{"compound": "Cu₂ScInO₄", "space_group": "P3̄m1, No. 164", "method": "r²SCAN", "B/G": 3.29, "vl [km s⁻¹]": 6.08, "speed of sound (transverse waves) [km s⁻¹]": 2.83, "average acoustic velocity [km s⁻¹]": 3.18, "Debye temperature [K]": 401, "glass limit of κ_lat [W/m·K]": 1.2}
{"compound": "Sr₂NiAgSn₄", "space_group": "Amm2, No. 38", "method": "r²SCAN", "remark": "metallic, and in good metals electrons carry most of the heat", "B/G": 2.00, "vl [km s⁻¹]": 3.79, "speed of sound (transverse waves) [km s⁻¹]": 2.07, "average acoustic velocity [km s⁻¹]": 2.31, "Debye temperature [K]": 232, "glass limit of κ_lat [W/m·K]": 0.50}